{"compound": "scandium nickel boride (ScNi2B2)", "space_group": "C2/c, No. 15", "method": "r²SCAN", "colour CIELAB (L*)": 75, "colour CIELAB (a*)": 1, "colour CIELAB (b*)": 5, "colour CIELAB (C*)": 5}
{"compound": "La-Y-Ga compound LaYGa2", "space_group": "Amm2, No. 38", "method": "r²SCAN", "volume [Å³/atom]": 26.2}
{"compound": "barium silver copper fluoride (BaAg2CuF6)", "space_group": "P21/c, No. 14", "method": "r2SCAN+U", "field gradient Vzz (Ag) [×10²¹ V/m²]": 7.01, "field gradient's asymmetry (Ag)": 0.75, "field gradient Vzz (Ba) [×10²¹ V/m²]": 9.44, "field gradient's asymmetry (Ba)": 0.16, "quadrupole coupling size (Ba) [MHz]": 53.9, "highest NQR line (Ba) [MHz]": 27.0}
{"compound": "Pb2In2Si2O9", "space_group": "Pna21, No. 33", "method": "r²SCAN", "theoretical least direct gap [eV]": 3.79, "theoretical band gap with spin-orbit coupling [eV]": 3.59}
{"compound": "CaZn3O4", "space_group": "Cm", "method": "r²SCAN", "r2SCAN gap without the coupling [eV]": 1.82}
{"compound": "strontium titanium niobium oxide (Sr3Ti2NbO9)", "space_group": "P-3m1, No. 164", "method": "r2SCAN+U", "permittivity at 633 nm (ε1)": 2.6, "permittivity at 633 nm (ε2)": 0.13}
{"compound": "W3(PO4)2(P2O7)3", "space_group": "P-3c1, No. 165", "method": "r2SCAN+rVV10", "electrons per atom (filled shells, W 5d)": 3.1, "band centre from the valence band top (filled shells, W 5d) [eV]": -6.10, "electrons per atom (filled shells, P 3p)": 1.1, "band centre from the valence band top (filled shells, P 3p) [eV]": -5.61, "electrons per atom (filled shells, O 2p)": 4.9, "band centre from the valence band top (filled shells, O 2p) [eV]": -3.57}
{"compound": "Ba3RhPd", "space_group": "P21/m", "method": "r²SCAN", "resistivity times mean free path along worst axis [×10⁻¹⁶ Ω m²]": 45.1, "spin polarisation of current [%]": 12}